With DFT-r2SCAN, we obtain for orthorhombic Sr2Au2Zn (space group #71) a states at the Fermi level of 0.35 per eV per atom.
Calculations on cubic WCrFeAl (space group #216) with DFT-r2SCAN yield a states at the Fermi level of 0.48 per eV per atom.
With DFT-r2SCAN, we obtain for Sr6Mg2In (space group Fmmm) a states at the Fermi level of 0.86 per eV per atom.
Calculations on orthorhombic Ca3Ag2 (space group #71) with DFT-r2SCAN yield a states at the Fermi level of 0.70 per eV per atom.
Calculations on rhombohedral ordered Hg0.5Cd0.5Te0.5Se0.5 (space group #160) with r²SCAN+rVV10 yield a states at the Fermi level of 0.003 per eV per atom.
With DFT-r2SCAN, we obtain for orthorhombic Ba2Pd3As5 (space group #72) a states at the Fermi level of 0.46 per eV per atom.
With DFT-r2SCAN, we obtain for cubic CaScAgAu (space group #216) a states at the Fermi level of 0.71 per eV per atom.
Calculations on tetragonal Ta2WFe (space group #123) with DFT-r2SCAN yield a states at the Fermi level of 0.63 per eV per atom.
Calculations on tetragonal Sc5Cu2Sb (space group #140) with DFT-r2SCAN yield a states at the Fermi level of 1.03 per eV per atom.
With DFT-r2SCAN, we obtain for monoclinic Li4(O2)3 (space group #9) a states at the Fermi level of 0.30 per eV per atom.
With DFT-r2SCAN, we obtain for trigonal La3YAl8 (space group #156) a states at the Fermi level of 0.65 per eV per atom.
With DFT-r2SCAN, we obtain for cubic HfFeIrSn (space group #216) a states at the Fermi level of 0.37 per eV per atom.